Within r2SCAN + spin-orbit coupling, electrons in the conduction band of YCuHfS₄ (yttrium copper hafnium sulfide) (Imma, #74) (remark: The undoped crystal's own electrons and holes change the coefficient by 10 μV/K or more up to 10¹⁹ per cm³ at 600 K and up to 10¹⁹ at 900 K, and the second set's often at heavier doping and lower temperature too. Those values hang on the gap, and on giving electrons and holes the same relaxation time. r2SCAN usually makes a gap too narrow. HSE06 gives these bands a gap of 0.99 eV) is found to have a Seebeck coefficient α for a doping density of 1e+18/cm³ at 600 K of -168 μV K⁻¹, a Seebeck coefficient α for a doping density of 1e+19/cm³ at 600 K of -215 μV K⁻¹ and a Seebeck coefficient α for a doping density of 1e+20/cm³ at 600 K of -92 μV K⁻¹.
Within r2SCAN + spin-orbit coupling, electrons in the conduction band of Y₃Rh₉Sn₃Si₂ (yttrium rhodium tin silicide) (P6̄2m, #189) (remark: The undoped crystal's own electrons and holes change the coefficient by 10 μV/K or more up to 10²¹ per cm³ at 300 K, up to 10²¹ at 600 K and up to 10²¹ at 900 K, and the second set's often at heavier doping and lower temperature too. Those values hang on the overlap, and on giving electrons and holes the same relaxation time. HSE06 gives these bands no gap) is found to have a Seebeck coefficient α for a doping density of 1e+18/cm³ at 600 K of -11 μV K⁻¹, a Seebeck coefficient α for a doping density of 1e+19/cm³ at 600 K of -11 μV K⁻¹, a Seebeck coefficient α for a doping density of 1e+20/cm³ at 600 K of -13 μV K⁻¹ and a Seebeck coefficient α for a doping density of 1e+21/cm³ at 600 K of -25 μV K⁻¹.
Holes in half-Heusler TiNiSn (F-43m) was studied in r2SCAN + spin-orbit coupling (remark: The undoped crystal's own electrons and holes change the coefficient by 10 μV/K or more up to 10¹⁹ per cm³ at 600 K and up to 10²⁰ at 900 K, and the second set's often at heavier doping and lower temperature too. Those values, of which some even have their sign reversed, hang on the gap, and on giving electrons and holes the same relaxation time. HSE06 gives these bands a gap of 0.60 eV), where its Seebeck coefficient α for a doping density of 1e+18/cm³ at 600 K equals 45 μV K⁻¹, its Seebeck coefficient α for a doping density of 1e+19/cm³ at 600 K equals 481 μV K⁻¹, its Seebeck coefficient α for a doping density of 1e+20/cm³ at 600 K equals 356 μV K⁻¹ and its Seebeck coefficient α for a doping density of 1e+21/cm³ at 600 K equals 167 μV K⁻¹.
Electrons in the conduction band of sphalerite (zinc sulfide) was studied in HSE06 + spin-orbit coupling, where its Seebeck coefficient α for a doping density of 1e+18/cm³ at 600 K equals -380 μV K⁻¹ and its Seebeck coefficient α for a doping density of 1e+20/cm³ at 600 K equals -61 μV K⁻¹.